Simulation summary

r²SCAN gives InGaBP3 (Imm2) a cell length a of 3.682 Å, a b-axis length of 3.684 Å and a lattice constant c of 16.57 Å. rev-vdW-DF2 gives V substituting for Mo in A15 Mo3Pt (Pm-3n) (1 in 24) (remark: doubtful: it includes the strain energy of another functional's geometry) a ΔE_sub of -0.46 eV. HSE gives Ti substituting for La (8-fold site) in La2SiO5 (P21/c) (1 in 8) (remark: doubtful: two programs disagree under PBEsol) a largest on-site spin moment of 0.748 Bohr magnetons. SevenNet-l3i5 (machine-learned potential) predicts that Ir2CoZn (P4mm) has a bulk modulus B of 211 GPa. GGA-PBEsol predicts that Ru2RhPt (P4mm) has a bulk modulus B of 318 GPa. HSE predicts that a (100) slab of Fr2SnI4 (thickness ≈ 9 Å, indices referred to the ordered cell, Br substituted for the outermost I) has a calculated smallest valence-to-conduction band gap at the same k-point of 1.988 eV. HSE predicts that InCu3O2(110) surface (Cmce) (slab thickness = 6.9 Å) has a calculated energy band gap of 1.05 eV. HISS gives a (100) film of Al2BP3 (about 7 Å thick (on the ordered crystal's own axes)) an ionization potential (IP) of 6.39 eV. r²SCAN gives Ag10FeCu5 (Cm) (near configuration) a DOS within ~0.4 eV of E_F of 0.339 states/eV per atom, a DOS spin polarization near E_F of -19.67 %, a net spin magnetic moment per cell of 6.092 Bohr magnetons and a largest on-site spin moment of 3.075 Bohr magnetons. TM gives In2Al5GaSe4S4 (Cm) (remark: doubtful: it includes the strain energy of another functional's geometry) an enthalpy of formation of -0.66 eV/atom. optB88-vdW predicts that a substitutional Hf impurity at the Ti site (HfTi) in Ti2WAl (Fm-3m) (1 of 16 replaced) has a DOS within ~0.4 eV of E_F of 0.686 states/eV per atom. HSE predicts that a (101) film of TaAl6 (about 8 Å thick ({771} on the underlying cubic axes), with Cu for the outermost Al) has a DOS within ~0.2 eV of E_F of 0.427 states/eV per atom.